{"formula": "Rb2CrF6", "sg": "C2/m, #12", "xc": "r²SCAN+rVV10", "density [g/cm³]": 4.13, "cohesive energy [eV/atom]": 4.27}
{"formula": "NiCoO3", "sg": "R-3", "xc": "r²SCAN+U", "density [g/cm³]": 5.97}